First-principles data

TiNbAl6 in P4/mmm, Sn substituting for Al (next to 8 Al and 4 Nb), 1 in 24
functional: rev-vdW-DF2
density of states within about 0.4 eV of the Fermi level: 0.303 states/eV per atom

ZrNiGe2 in Pmn21, (100) surface, 3.9 Å film
functional: DFT-LDA
surface energy: 1.5 J/m2

GeHfSiN4 in Pm, monoclinic
functional: PET-OMAD-S (machine-learned potential)
elastic Debye temperature: 430.7 K

Mg4Sn3SiN8 in P3m1, trigonal
functional: GGA-PBE
remark: doubtful: it includes the strain energy of another functional's geometry
energy of mixing from MgSiN2 and MgSnN2 in the P3m1 structure: -5.407 meV/atom

BVCGe in R3m, rhombohedral, 2D form, 3-layer
functional: PBE+D3(BJ)
mean distance to the nearest neighbour: 1.955 Å
height between the outermost atoms: 18.84 Å
mean spacing of the layers: 7.302 Å

GeSc2Te4 in I-4m2, tetragonal, tin replacing scandium (SnSc) (site 2 of 2), substituted fraction x = 1/10
functional: GGA-PBE
lattice constant a: 5.942 Å
lattice constant c: 11.83 Å
mean distance from the doped site to its 6 nearest neighbours: 3.106 Å
change in volume per atom: 1.387 %

CoFe, (110) thin film, ca. 10 Å thick
functional: GGA-PBE
net moment: 2.2 μB/atom

GaNbO4 (gallium niobate) in C2/m, monoclinic, (001) facet, 12.6 Å thick
functional: GGA-PBEsol
electron affinity: 3.6 eV

GaP (gallium phosphide), (110) facet, 7.7 Å thick
functional: MS2
remark: doubtful: it includes the strain energy of another functional's geometry
surface energy: 0.9 J/m2
experimental value: surface energy 1.9 J/m² (zinc-blende, (110) face)

TiHfCN in R3m, rhombohedral, tantalum replacing hafnium (TaHf), substituted fraction x = 1/7
functional: TPSS
remark: doubtful: it includes the strain energy of another functional's geometry
substitution energy: 1.0 eV

cubic dicalcium silicide
functional: GGA-PBE
lattice constant a: 7.170 Å
density: 1.951 g/cm³
mean distance to the nearest neighbour: 3.105 Å
mean distance from Ca to its 4 nearest neighbours: 3.105 Å
experimental value: Ca2Si (Pnma): density 2.12 g/cm³ (X-ray density)

MoSeTe in Pnma, orthorhombic
functional: rVV10
energy of formation: -0.4 eV/atom

GeSb2Te4 (GST124) in R3m, rhombohedral, 2D form, 1 layer thick
functional: MACE-MPA-0 (machine-learned potential)
remark: doubtful: it includes the strain energy of another functional's geometry
energy of formation: -0.1 eV/atom

Sn3Si3Ge2 in Cm
functional: r²SCAN
density of states within about 0.4 eV of the Fermi level: 0.126 states/eV per atom
energy of mixing from Sn3Ge5 and Sn3Si5 in the Cm structure: 9.512 meV/atom

Hf2ZrCN2 in Imm2, orthorhombic
functional: GGA-PBE
volume: 12 Å³/atom

NaLiTaNbO6 in R3, rhombohedral, neutral sodium vacancy defect (VNa), periodic cell with 40 atoms
functional: r²SCAN
net spin moment of the cell: 1 μB
largest spin moment on one atom: 0.080 μB